Simulation summary

ordered HgSe0.6Te0.4(100) slab (Imm2), 8.9 Å slab by r2SCAN+D4 (remark: doubtful: the cells may differ in a second way, such as a distortion that only some of them made, so their differences needn't come from the stated change) => E_vac − E_VBM 5.34 eV